cubic B3Ca4N6Na (No. 229), neutral N vacancy defect, under nitrogen-rich conditions; r2SCAN meta-GGA; formation energy E_f: 3.54 eV
rhombohedral GaO4ScZn (No. 160), neutral O vacancy defect, under oxygen-rich conditions; r2SCAN meta-GGA; formation energy E_f: 4.46 eV
orthorhombic CaPtSb (No. 62), neutral Sb vacancy defect, under antimony-rich conditions; r2SCAN meta-GGA; formation energy E_f: 2.61 eV
monoclinic Ni4O5Zn (No. 12), neutral O vacancy defect, under oxygen-rich conditions; r2SCAN meta-GGA; formation energy E_f: 3.91 eV
monoclinic Ba3O8Ti3 (No. 12), neutral O vacancy defect, under oxygen-rich conditions; r2SCAN meta-GGA; formation energy E_f: 5.85 eV
rhombohedral La6MoO12 (No. 148), neutral O vacancy defect, under oxygen-rich conditions; r2SCAN meta-GGA; formation energy E_f: 4.62 eV
tetragonal Au2Cd4K (No. 136), neutral Cd vacancy defect, under cadmium-rich conditions; r2SCAN meta-GGA; formation energy E_f: 0.98 eV
BaAu3Ga2 (Cmcm), neutral Ga vacancy, Ga-rich; r2SCAN meta-GGA; formation energy E_f: 1.00 eV
cubic C4Ta3Zr (No. 221), neutral C vacancy defect, under carbon-rich conditions; r2SCAN meta-GGA; formation energy E_f: 0.56 eV
cubic N7Sc8 (No. 225), neutral N vacancy defect, under nitrogen-rich conditions; r2SCAN meta-GGA; formation energy E_f: 4.25 eV
hexagonal BLiNiO3 (No. 174), neutral Ni vacancy defect, under nickel-rich conditions; r2SCAN+U; formation energy E_f: 4.36 eV
orthorhombic GeHf3N (No. 63), neutral N vacancy defect, under nitrogen-rich conditions; r2SCAN meta-GGA; formation energy E_f: 4.36 eV
rutile (O2Ti), neutral O vacancy defect, under oxygen-rich conditions; r2SCAN meta-GGA; formation energy E_f: 5.04 eV
orthorhombic CuLi2O2 (No. 71), neutral O vacancy defect, under oxygen-rich conditions; r2SCAN meta-GGA; formation energy E_f: 3.58 eV
tetragonal Ca2N2Pt (No. 139), neutral Ca vacancy defect, under calcium-rich conditions; r2SCAN meta-GGA; formation energy E_f: 5.11 eV
Nb6InBi (Pm-3), neutral Nb vacancy, Nb-rich; r2SCAN+rVV10; formation energy E_f: 1.98 eV
A-site-ordered perovskite Cu3Fe4LaO12, neutral O vacancy defect, under oxygen-rich conditions; r2SCAN meta-GGA; formation energy E_f: 2.15 eV
cubic Al2CoO4 (No. 227), neutral O vacancy defect, under oxygen-rich conditions; r2SCAN+U; formation energy E_f: 6.69 eV
Fe3GaAl2 (Pmmm), neutral Fe vacancy, Fe-rich; r2SCAN meta-GGA; formation energy E_f: 0.71 eV
Mg2HgSe3 (Cc), neutral Se vacancy, Se-rich; HSE06 hybrid DFT; formation energy E_f: 2.52 eV
cubic Cr2Mn3O12Si3 (No. 230), neutral O vacancy defect, under oxygen-rich conditions; r2SCAN+U; formation energy E_f: 5.90 eV
orthorhombic CuHf2NaSe5 (No. 63), neutral Se vacancy defect, under selenium-rich conditions; r2SCAN+rVV10; formation energy E_f: 3.22 eV
Ti5MoN6 (C2/m), neutral N vacancy, N-rich; r2SCAN meta-GGA; formation energy E_f: 2.43 eV
orthorhombic GePtSe (No. 29), neutral Se vacancy defect, under selenium-rich conditions; r2SCAN meta-GGA; formation energy E_f: 3.23 eV
orthorhombic O4SnZr (No. 65), neutral Zr vacancy defect, under zirconium-rich conditions; r2SCAN meta-GGA; formation energy E_f: 17.11 eV
orthorhombic GeSe2 (No. 43), neutral Ge vacancy defect, under germanium-rich conditions; r2SCAN+rVV10; formation energy E_f: 1.64 eV
Sc7In3N2 (Cmmm), neutral N vacancy, N-rich; r2SCAN meta-GGA; formation energy E_f: 5.06 eV
orthorhombic As2Ba2Zn (No. 72), neutral Zn vacancy defect, under zinc-rich conditions; r2SCAN meta-GGA; formation energy E_f: 1.53 eV
hexagonal Sb3Y5 (No. 193), neutral Y vacancy defect, under yttrium-rich conditions; DFT (PBEsol); formation energy E_f: 1.27 eV
rhombohedral LiO2Sc (No. 166), neutral O vacancy defect, under oxygen-rich conditions; r2SCAN meta-GGA; formation energy E_f: 7.30 eV
orthorhombic Ca2InN4P (No. 31), neutral N vacancy defect, under nitrogen-rich conditions; r2SCAN meta-GGA; formation energy E_f: 1.66 eV
tetragonal AsCrO4 (No. 109), neutral Cr vacancy defect, under chromium-rich conditions; r2SCAN+U; formation energy E_f: 8.65 eV